According to HSE06 hybrid DFT, a Si_i⁰ center in ordered Ge0.4Si0.6 (space group Imma) (50-atom cell, Ge-rich) (remark: doubtful: it includes the strain energy of another functional's geometry) has an E_form of 4.75 eV.
At the r2SCAN meta-GGA level, a V_Cu⁰ center (site 2 of 3) in Zn2Cu5Au (space group Pbam) (32-atom cell, from the pure elements) shows an E_form of 0.81 eV.
At the SevenNet-0 (machine-learned potential) level, Co3Cr (space group I4/mmm) shows a cell volume per atom of 10.7 A^3/atom.
At the DFT (PBEsol) level, a V_Ni⁰ center in GaNi2Ca (space group P6_3/mmc) (32-atom cell) shows a D(E) averaged from about 0.4 eV below to about 0.4 eV above E_F of 0.607 states/eV per atom.
According to rigid-ion Morse (force field), ordered Ba0.75Ca0.25O (space group Pm-3m) has a compression modulus of 62 GPa.
According to HSE12s, the (1 0 0) surface plane of W5Ta (space group C2/m) (19.0 Å film) (remark: doubtful: it includes the strain energy of another functional's geometry) has a surface energy γ of 4.59 J m-2.
According to r2SCAN+SOC, PtCa2P (space group Amm2) has a D(E) averaged from about 0.2 eV below to about 0.2 eV above E_F of 0.547 states/eV per atom and a Fermi velocity averaged over the Fermi surface of 3.007 10⁵ m/s.
According to HSE06 hybrid DFT, the (11-20) surface plane of ordered PbS0.25Se0.5Te0.25 (space group R3m) (6.5 Å film) has a conduction band minimum below the vacuum level of 3.77 eV.
At the DFT-LDA level, an ultrathin sheet of CrClBr2 (space group C2/m) (2 layers) shows a magnetization M of 0.75 Bohr magnetons per atom.
According to rev-vdW-DF2, N substituting for C (next to 3 Mo and 3 Ta) in Ta3MoC2 (space group P3m1) (1 in 8) has a D(E) averaged from about 0.4 eV below to about 0.4 eV above E_F of 0.365 states/eV per atom.
At the HSE06 hybrid DFT level, Sb substituting for Pd in pyrite-type PdN2 (space group Pa-3) (1 in 8) shows a calculated E_LUMO − E_HOMO of 0.000 eV.
According to revPBE0, InBr2 (space group Pnna) has a calculated max. energy gap near E_F of 3.896 eV and a calculated E_LUMO − E_HOMO of 3.896 eV.
At the r2SCAN meta-GGA level, BeZn3S4 (space group P-43m) shows a hole effective mass m_h* harmonically averaged over directions of 0.478 mₑ, an isotropic shear modulus μ (Hill approximation) of 41.76 GPa, an E_Hill of 107.3 GPa, an elastic constant C11 of 118.7 GPa, an elastic constant C12 of 64.97 GPa and an elastic constant C44 of 56.16 GPa.
According to HSE03, zinc blende FeN (space group F-43m) has a D(E) averaged from about 0.4 eV below to about 0.4 eV above E_F of 0.338 states/eV per atom.
According to GAM, the (0 0 1) surface plane of Mo2V (space group Cmcm) (13.0 Å film) (remark: doubtful: it includes the strain energy of another functional's geometry) has a surface energy γ of 3.30 J m-2.
At the DFT (PBEsol) level, rock salt PbTe shows a compression modulus of 45 GPa. In experiments on it, the bulk modulus is 41.1 GPa (single crystal, 303.2 K, from single-crystal elastic constants).